First-principles data

r²SCAN predicts that solute Ni atoms in zirconium carbide in #225 (rich limits from the elemental reference phases or the onset of spontaneous vacancy formation, neglecting secondary compound phases) (remark: this method missed its lab check; this route is in doubt) has an activation energy for Zr-vacancy-mediated diffusion at equilibrium under Zr-rich conditions, referenced to the most stable site of 12.38 eV and a Q (V_Zr mechanism, equilibrium, C-rich, from the most stable site) of 8.95 eV.